First-principles data

| compound | case | theory | remark | forward reaction barrier from the adsorbed state [eV] | relative energy of the transition state (zero = separated reactants) [eV] | backward reaction barrier [eV] |
|---|---|---|---|---|---|---|
| Si(001)-(2×1):H surface, apart from the reacting sites | reaction C2H4(g) → C2H4* (addition to dangling bonds; one C atom bonds to each site) at the two atoms of one dimer (bare Ge and bare Ge), 2.36 nm² cell | ωB97M-V//r²SCAN+rVV10 | r2SCAN+rVV10 missed its lab check on barriers | 0.53 | -0.19 | 1.42 |